First-principles data

1. Ca4FeO5 [I4/m], (100)-oriented surface, film 11.0 angstroms in thickness: PBEsol work function 1.72 eV
2. hcp Ba [P63/mmc], (10-10) surface, 15.0 Å film: HSE03 work function 2.37 eV [measured: Ba (Im-3m): work function = 2.39 eV (contact potential)]
3. Sr2CaIr [Pnma], (010)-oriented surface, film 4.8 angstroms in thickness: r²SCAN+SOC work function 2.59 eV
4. Pd4BiAs3 [Imm2], (010) surface, 6.0 Å film: optB88-vdW work function 5.13 eV
5. Co2Pt3Cu [P4/mmm], (101)-oriented surface, film 5.2 angstroms in thickness: PBEsol work function 5.21 eV
6. Nb5S4 [I4/m], (101)-oriented surface, film 6.2 angstroms in thickness: HSE06 work function 3.69 eV
7. Hf3S2SeTe3 [Cm], sheet, 1 layer: rev-vdW-DF2 work function 4.94 eV
8. PtNiO2, thin film exposing the (11-20) face, roughly 7 angstroms thick, using the ordered phase's crystallographic axes, outermost nickel atoms replaced by cobalt: PBEsol work function 4.67 eV